First-principles data

[DFT (PBE)] SnSi4C5 in P3m1, N substituting for C (site 3 of 5), 1 in 15 (remark: doubtful): substitution energy = 0.05 eV
[vdW-DF-cx] MoSSe in P-1, Sn_Mo center (site 1 of 2), sublattice concentration 1/8 (remark: doubtful: it includes the strain energy of another functional's geometry): substitution energy = 4.90 eV